Calculated properties

When a missing Ga atom adjacent to Ga-site Mn in wurtzite gallium nitride (space group P6_3mc) (charge -3, spin 2, about Cs symmetry, nucleus: Mn with 4 N at 1.83 to 2.07 Å, part of the defect and with the most spin) is calculated with HSE (remark: transition-metal guests' couplings missed their lab check; may be spin-contaminated; the orbital term is left out, and may be large), the smallest-magnitude principal value of the ⁵⁵Mn hyperfine tensor is -85.2 MHz, the intermediate-magnitude principal value of the ⁵⁵Mn hyperfine tensor is -85.8 MHz, the strongest principal component of the manganese-55 hyperfine interaction is -143 MHz and the core-polarization (CP) term of the ⁵⁵Mn isotropic HFCC is -245 MHz.